First-principles data

crystal & symmetry & theory & result \\
\hline
SrNb2O6 & P-3 & r²SCAN & formation energy -3.1 eV atom⁻¹ \\
RaBe2S3 & Cmcm & r²SCAN & calculated direct gap E_g^dir 3.62 eV \\
SnBrCl & Pnma & r²SCAN+rVV10 & electron effective mass for density of states calculations 1.767 m_0; electron effective mass in the lightest direction 0.29 m_0; electron effective mass in the heaviest direction 2.438 m_0; vertical energy gap from the conduction band edge to the next band up 0.12 eV; hole DOS mass 2.991 m_0; m_h* along the lightest direction 1.032 m_0 \\
LiMgSb & P42/mmc & r²SCAN & volume per atom 24 Å³ per atom \\